Rb₃PrEr₂S₆ (C2/m, #12) / r2SCAN+rVV10 / mean Bader charge (Rb): 0.80 e / mean Bader charge (Pr): 1.97 e / mean Bader charge (Er): 1.98 e / mean Bader charge (S): -1.39 e
Fr2UCl6 (P-3m1) / r2SCAN+U / mean Bader charge (Fr): 0.90 e / mean Bader charge (U): 2.43 e / mean Bader charge (Cl): -0.70 e